Computed values

Compound, Symmetry, Method, Calculated E_gap [eV]
Li2Ta2AlN2, P63/mmc, r2SCAN meta-GGA, 0.00